| Compound | Space group | Case | Functional | Result |
|---|---|---|---|---|
| MnFePtNi5 | Immm | - | GGA-PBEsol | lattice parameter along the a axis 5.065 Å; cell length b 5.067 Å; unit-cell edge length c 7.130 Å |
| Ta6AuAg | Pm-3 | - | GGA-PBEsol | lattice parameter along the a axis 5.179 Å |
| WMoO6 | Pmn21 | - | rVV10 | lattice parameter along the a axis 3.745 Å; cell length b 14.19 Å; unit-cell edge length c 3.875 Å; ρ 6.058 g/cm³; average nearest-neighbor distance ⟨d_NN⟩ 1.791 Å; mean interlayer d-spacing 7.097 Å |
| layered hexagonal AlN | P63/mmc | Ga substituting for Al, 1 in 16 | GGA-PBEsol | lattice parameter along the a axis 3.302 Å; unit-cell edge length c 4.173 Å; ⟨d⟩ from the doped site to its 5 NNs 2.018 Å; atomic volume change ΔΩ/Ω_0 0.863 % |
| Cd4Se2STe | Pmm2 | - | r²SCAN | lattice parameter along the a axis 4.372 Å; cell length b 8.761 Å; unit-cell edge length c 6.146 Å; ρ 5.413 g/cm³; average nearest-neighbor distance ⟨d_NN⟩ 2.628 Å; mean bond length at the Cd site for 4-fold coordination 2.678 Å |
| W2Se3Te | Pmc21 | - | PBE+D3(BJ) | lattice parameter along the a axis 3.335 Å; cell length b 5.764 Å; unit-cell edge length c 13.13 Å; ρ 9.631 g/cm³; average nearest-neighbor distance ⟨d_NN⟩ 2.567 Å; mean interlayer d-spacing 6.567 Å |
| GeSiN2O | P1 | - | r²SCAN | lattice parameter along the a axis 4.985 Å; cell length b 5.362 Å; unit-cell edge length c 5.362 Å |
| LiNiOS | P3m1 | - | GGA-PBEsol | lattice parameter along the a axis 3.005 Å; unit-cell edge length c 5.666 Å |
| YSc4N5 | I4/m | O substitutional on N (O_N) (next to 4 Sc and 2 Y), x_O = 20% | r²SCAN | lattice parameter along the a axis 7.260 Å; unit-cell edge length c 4.554 Å; ⟨d⟩ from the doped site to its 6 NNs 2.337 Å; atomic volume change ΔΩ/Ω_0 -1.130 % |
| ScAu2 | I4/mmm | Ti substitutional on Sc (Ti_Sc), 1/9 substitution | GGA-PBEsol | lattice parameter along the a axis 3.493 Å; unit-cell edge length c 8.663 Å; ⟨d⟩ from the doped site to its 10 NNs 2.833 Å; atomic volume change ΔΩ/Ω_0 -0.906 % |
| ilmenite MgTiO3 | - | Nb substitutional on Ti (Nb_Ti), x_Nb = 12.5% | r²SCAN | lattice parameter along the a axis 5.076 Å; unit-cell edge length c 13.90 Å; ⟨d⟩ from the doped site to its 6 NNs 1.999 Å; atomic volume change ΔΩ/Ω_0 1.146 % |
| Ba2LaSbO6 | C2/m | - | GGA-PBEsol | lattice parameter along the a axis 10.51 Å; cell length b 6.071 Å; unit-cell edge length c 6.139 Å; ρ 6.548 g/cm³; average nearest-neighbor distance ⟨d_NN⟩ 2.188 Å; lattice angle β of the conventional cell 125.2 degrees |